Computed values

With DFT-r2SCAN, we obtain for GaCr$_{3}$Nb$_{2}$ (space group #166) a mean Bader charge (Nb) of 0.70 e, a mean Bader charge (Cr) of -0.21 e and a mean Bader charge (Ga) of -0.77 e.
Calculations on C$_{8}$H$_{9}$NO$_{3}$ (space group #4) with r²SCAN+rVV10 yield a mean Bader charge (C) of 0.31 e, a mean Bader charge (H) of 0.26 e, a mean Bader charge (O) of -1.19 e and a mean Bader charge (N) of -1.32 e.
Calculations on Ca4Mg3In2 (space group P-3m1) with DFT-r2SCAN yield a mean Bader charge (Ca) of 1.27 e, a mean Bader charge (Mg) of -0.12 e and a mean Bader charge (In) of -2.36 e.
Calculations on V$_{5}$Ge$_{2}$As (space group #140) with DFT-r2SCAN yield a mean Bader charge (V) of 0.77 e, a mean Bader charge (Ge) of -1.17 e and a mean Bader charge (As) of -1.49 e.
With DFT-r2SCAN, we obtain for ZnCuScY (space group #216) a mean Bader charge (Y) of 1.52 e, a mean Bader charge (Sc) of 1.45 e, a mean Bader charge (Cu) of -1.52 e and a mean Bader charge (Zn) of -1.46 e.
Calculations on Y3Co2In3 (space group Amm2) with DFT-r2SCAN yield a mean Bader charge (Y) of 1.52 e, a mean Bader charge (Co) of -1.15 e and a mean Bader charge (In) of -0.76 e.
With r²SCAN+rVV10, we obtain for AuPuI6 (space group P-1) a mean Bader charge (Au) of 0.13 e, a mean Bader charge (Pu) of 1.77 e and a mean Bader charge (I) of -0.32 e.
Calculations on MnNi$_{2}$Si (space group #123) with DFT-r2SCAN yield a mean Bader charge (Ni) of -0.36 e, a mean Bader charge (Mn) of 0.70 e and a mean Bader charge (Si) of 0.02 e.
With DFT-r2SCAN, we obtain for FeNaSe$_{2}$ (space group #15) a mean Bader charge (Na) of 0.87 e, a mean Bader charge (Fe) of 0.98 e and a mean Bader charge (Se) of -0.93 e.
Calculations on Pb$_{5}$S$_{2}$Br$_{6}$ (space group #12) with r²SCAN+rVV10 yield a mean Bader charge (Pb) of 1.14 e, a mean Bader charge (S) of -0.93 e and a mean Bader charge (Br) of -0.64 e.
With DFT-r2SCAN, we obtain for Mo$_{5}$W$_{2}$V$_{2}$ (space group #2) a mean Bader charge (V) of 0.63 e, a mean Bader charge (W) of -0.25 e and a mean Bader charge (Mo) of -0.15 e.
With r²SCAN+U+rVV10, we obtain for TiUCl$_{6}$ (space group #12) a mean Bader charge (U) of 2.33 e, a mean Bader charge (Ti) of 1.70 e and a mean Bader charge (Cl) of -0.67 e.
Calculations on K$_{4}$O$_{2}$Br$_{3}$ (space group #15) with r²SCAN+rVV10 yield a mean Bader charge (K) of 0.85 e, a mean Bader charge (O) of -0.45 e and a mean Bader charge (Br) of -0.83 e.
With DFT-r2SCAN, we obtain for Sn$_{2}$PdY$_{3}$ (space group #62) a mean Bader charge (Y) of 1.59 e, a mean Bader charge (Pd) of -1.43 e and a mean Bader charge (Sn) of -1.67 e.
Calculations on ZnRh$_{2}$V (space group #47) with DFT-r2SCAN yield a mean Bader charge (V) of 1.21 e, a mean Bader charge (Rh) of -0.80 e and a mean Bader charge (Zn) of 0.39 e.
Calculations on SrRu4P3 (space group P4/mmm) with DFT-r2SCAN yield a mean Bader charge (Sr) of 1.42 e, a mean Bader charge (Ru) of -0.05 e and a mean Bader charge (P) of -0.41 e.
With r²SCAN+U, we obtain for VP$_{4}$O$_{12}$ (space group #15) a mean Bader charge (V) of 2.34 e, a mean Bader charge (P) of 3.87 e and a mean Bader charge (O) of -1.48 e.
Calculations on URb$_{3}$Te$_{4}$ (space group #13) with r²SCAN+rVV10 yield a mean Bader charge (Rb) of 0.78 e, a mean Bader charge (U) of 1.78 e and a mean Bader charge (Te) of -1.03 e.
With DFT-r2SCAN, we obtain for ZnCuNb (space group #107) a mean Bader charge (Nb) of 0.67 e, a mean Bader charge (Cu) of -0.46 e and a mean Bader charge (Zn) of -0.20 e.
Calculations on ZrP$_{2}$S$_{6}$ (space group #43) with r²SCAN+rVV10 yield a mean Bader charge (Zr) of 2.19 e, a mean Bader charge (P) of 1.33 e and a mean Bader charge (S) of -0.81 e.
Calculations on CuGeSe$_{3}$ (space group #11) with r²SCAN+rVV10 yield a mean Bader charge (Cu) of 0.54 e, a mean Bader charge (Ge) of 0.99 e and a mean Bader charge (Se) of -0.51 e.
Calculations on RuZr$_{3}$S$_{6}$ (space group #148) with DFT-r2SCAN yield a mean Bader charge (Zr) of 1.99 e, a mean Bader charge (Ru) of 0.62 e and a mean Bader charge (S) of -1.10 e.
With r²SCAN+U, we obtain for VNpPaO$_{6}$ (space group #163) a mean Bader charge (Pa) of 2.93 e, a mean Bader charge (Np) of 2.61 e, a mean Bader charge (V) of 1.97 e and a mean Bader charge (O) of -1.25 e.
With r²SCAN+U+rVV10, we obtain for VSn$_{2}$CsBr$_{8}$ (space group #2) a mean Bader charge (Cs) of 0.86 e, a mean Bader charge (Sn) of 1.19 e, a mean Bader charge (V) of 1.62 e and a mean Bader charge (Br) of -0.61 e.
Calculations on TiY$_{3}$K$_{3}$Se$_{8}$ (space group #166) with r²SCAN+rVV10 yield a mean Bader charge (K) of 0.80 e, a mean Bader charge (Y) of 1.96 e, a mean Bader charge (Ti) of 1.80 e and a mean Bader charge (Se) of -1.26 e.
Calculations on Al$_{3}$GdC$_{3}$ (space group #194) with DFT-r2SCAN yield a mean Bader charge (Gd) of 1.68 e, a mean Bader charge (Al) of 2.33 e and a mean Bader charge (C) of -2.90 e.
Calculations on Y3NbPt12 (space group P4/mmm) with DFT-r2SCAN yield a mean Bader charge (Y) of 1.80 e, a mean Bader charge (Nb) of 1.75 e and a mean Bader charge (Pt) of -0.60 e.
Calculations on rock-salt mercury selenide (space group #225) with DFT-r2SCAN yield a mean Bader charge (Hg) of 0.45 e and a mean Bader charge (Se) of -0.45 e.
Calculations on V$_{5}$Si$_{3}$N (space group #193) with DFT-r2SCAN yield a mean Bader charge (V) of 1.02 e, a mean Bader charge (Si) of -1.18 e and a mean Bader charge (N) of -1.58 e.
Calculations on Mn$_{4}$CaGe$_{6}$ (space group #121) with DFT-r2SCAN yield a mean Bader charge (Ca) of 1.40 e, a mean Bader charge (Mn) of 0.33 e and a mean Bader charge (Ge) of -0.45 e.
Calculations on Ra2InO3F (space group P4/nmm) with DFT-r2SCAN yield a mean Bader charge (Ra) of 1.61 e, a mean Bader charge (In) of 1.88 e, a mean Bader charge (O) of -1.41 e and a mean Bader charge (F) of -0.89 e.
With DFT-r2SCAN, we obtain for Zn$_{3}$Ti$_{4}$Sc$_{2}$N$_{3}$ (space group #15) a mean Bader charge (Sc) of 1.60 e, a mean Bader charge (Ti) of 1.42 e, a mean Bader charge (Zn) of -1.04 e and a mean Bader charge (N) of -1.92 e.